Calculated properties

crystal & space group & case & theory & result \\
\hline
HfSiO4 & I41/amd & C on O's site & HSE & distance from the C atom to its nearest neighbour, Si (charge -1) 1.74 Å; displacement of the C atom from the lattice site (charge -1) 0.05 Å; distance from the C atom to its nearest neighbour, Si (charge -2) 1.70 Å; displacement of the C atom from the lattice site (charge -2) 0.04 Å \\
diamond cubic elemental silicon & Fd-3m & carbon at an interstitial site & DD-RSH-CAM & distance from the C atom to its nearest neighbour, Si (charge +1) 1.77 Å; distance from the C atom to its nearest neighbour, Si (charge 0) 1.74 Å; distance from the C atom to its nearest neighbour, Si (charge -1) 1.77 Å \\